Q: What does r²SCAN give for monoclinic Y2Co2Si2C in C2/m?
A: The centroid of the occupied C 2p PDOS (EF = 0) is -4.17 eV.

Task: estimate the r2SCAN+rVV10 result for La4SiAs2S in P2/m.
Answer: centroid of the occupied As 4s PDOS (EF = 0) -9.88 eV, 4p orbital population per As atom (occupied states) 3.8, centroid of the occupied As 4p PDOS (EF = 0) -1.94 eV, 3p orbital population per S atom (occupied states) 4.7 and centroid of the occupied S 3p PDOS (EF = 0) -3.75 eV